DFT results

At the r2SCAN meta-GGA level, Mn3Zn11 [Immm] shows a D$_{calc}$ of 7.15 g/cm3, an energy relative to competing phases of 56 meV/atom, an energy of cohesion of 1.88 eV/atom and a N(E$_F$) of 0.30 per eV per atom. According to r2SCAN meta-GGA, AgCu$_2$Lu$_2$ [P4/mbm] has a D$_{calc}$ of 10.23 g/cm3, an energy relative to competing phases of 27 meV/atom, an energy of cohesion of 4.12 eV/atom and a N(E$_F$) of 0.82 per eV per atom. At the r2SCAN meta-GGA level, BiIn$_2$ [P6$_3$/mmc] shows a D$_{calc}$ of 8.38 g/cm3, an energy relative to competing phases of 85 meV/atom, an energy of cohesion of 2.33 eV/atom and a N(E$_F$) of 0.42 per eV per atom. According to r2SCAN meta-GGA, Gd$_2$O$_5$C [Cmcm] has a D$_{calc}$ of 6.67 g/cm3, an energy relative to competing phases of -38 meV/atom and an energy of cohesion of 6.72 eV/atom. At the r2SCAN+rVV10 level, Zn$_4$Cu$_7$Ge [Cmmm] shows a D$_{calc}$ of 8.77 g/cm3, an energy relative to competing phases of 35 meV/atom, an energy of cohesion of 3.36 eV/atom and a N(E$_F$) of 0.22 per eV per atom. According to r2SCAN meta-GGA, PtNi$_3$Ce$_4$ [Pmm2] has a D$_{calc}$ of 8.91 g/cm3, an energy relative to competing phases of 108 meV/atom, an energy of cohesion of 4.93 eV/atom and a N(E$_F$) of 2.06 per eV per atom. At the r2SCAN meta-GGA level, Tl$_2$Pd$_3$S$_2$ [R-3m] shows a D$_{calc}$ of 9.29 g/cm3, an energy relative to competing phases of -20 meV/atom, an energy of cohesion of 3.61 eV/atom and a N(E$_F$) of 0.50 per eV per atom. At the r2SCAN meta-GGA level, Mn2Fe3Al4 [I4/mmm] shows a D$_{calc}$ of 5.48 g/cm3, an energy relative to competing phases of 55 meV/atom, an energy of cohesion of 4.09 eV/atom and a N(E$_F$) of 0.55 per eV per atom. At the HSE06 hybrid DFT level, Ta$_8$MnLa$_7$O$_8$N$_{16}$ [P1] shows a D$_{calc}$ of 8.88 g/cm3 and an energy relative to competing phases of 80 meV/atom. According to r2SCAN meta-GGA, CoGa2O4 [Fd-3m] has a D$_{calc}$ of 6.01 g/cm3, an energy relative to competing phases of -9 meV/atom and an energy of cohesion of 4.95 eV/atom. At the r2SCAN meta-GGA level, PtTi$_2$Si$_2$ [C2/m] shows a D$_{calc}$ of 7.63 g/cm3, an energy relative to competing phases of 85 meV/atom, an energy of cohesion of 5.74 eV/atom and a N(E$_F$) of 0.58 per eV per atom. Experiment gives As4S4 (realgar, P21/c) a density of 3.48 g/cm³. At the r2SCAN meta-GGA level, As4S4 [C2/c] shows a D$_{calc}$ of 3.25 g/cm3, an energy relative to competing phases of -6 meV/atom and an energy of cohesion of 3.08 eV/atom. According to r2SCAN+U, Li4Cr5Ti3O16 [Cm] has a D$_{calc}$ of 4.13 g/cm3 and an energy relative to competing phases of 31 meV/atom. At the r2SCAN+rVV10 level, NbS [P-6m2] shows a D$_{calc}$ of 6.69 g/cm3, an energy relative to competing phases of 52 meV/atom, an energy of cohesion of 6.04 eV/atom and a N(E$_F$) of 0.62 per eV per atom. According to r2SCAN meta-GGA, Ca3Cu4 [Cmcm] has a D$_{calc}$ of 4.25 g/cm3, an energy relative to competing phases of 9 meV/atom, an energy of cohesion of 3.22 eV/atom and a N(E$_F$) of 0.54 per eV per atom. At the r2SCAN+rVV10 level, Sn$_2$NaSe$_3$ [Immm] shows a D$_{calc}$ of 5.50 g/cm3, an energy relative to competing phases of 16 meV/atom, an energy of cohesion of 3.39 eV/atom and a N(E$_F$) of 0.37 per eV per atom. According to r2SCAN meta-GGA, Lu$_3$P$_2$S [P-3m1] has a D$_{calc}$ of 8.35 g/cm3, an energy relative to competing phases of 15 meV/atom, an energy of cohesion of 5.74 eV/atom and a N(E$_F$) of 0.20 per eV per atom. According to r2SCAN+rVV10, CdCu$_2$SiTe$_3$S [Cm] has a D$_{calc}$ of 5.63 g/cm3, an energy relative to competing phases of 44 meV/atom and an energy of cohesion of 3.41 eV/atom. According to r2SCAN meta-GGA, Co$_2$CaGe$_2$ [I4/mmm] has a D$_{calc}$ of 6.29 g/cm3, an energy relative to competing phases of -54 meV/atom, an energy of cohesion of 4.26 eV/atom and a N(E$_F$) of 0.35 per eV per atom. At the r2SCAN+rVV10 level, ZnMgTeS [R3m] shows a D$_{calc}$ of 4.06 g/cm3, an energy relative to competing phases of 80 meV/atom and an energy of cohesion of 3.31 eV/atom. According to r2SCAN meta-GGA, Lu$_3$SbO$_7$ [Cmcm] has a D$_{calc}$ of 9.08 g/cm3, an energy relative to competing phases of -27 meV/atom and an energy of cohesion of 6.42 eV/atom. At the r2SCAN meta-GGA level, GaBi$_8$Y$_7$Ca$_8$Se$_{32}$ [Cm] shows a D$_{calc}$ of 5.36 g/cm3, an energy relative to competing phases of 44 meV/atom and an energy of cohesion of 4.13 eV/atom. According to r2SCAN+U, Ca12Fe4Al4Zr7TiSi4O48 [P1] has a D$_{calc}$ of 4.04 g/cm3 and an energy relative to competing phases of 2 meV/atom. Experimentally, Si (Fd-3m) has a density of 2.33 g/cm³ (bulk) and a cohesive energy of 439 kJ/mol (enthalpy of atomization). According to r2SCAN+rVV10, diamond cubic Si [Fd-3m] has a D$_{calc}$ of 2.32 g/cm3, an energy relative to competing phases of 0 meV/atom and an energy of cohesion of 4.82 eV/atom.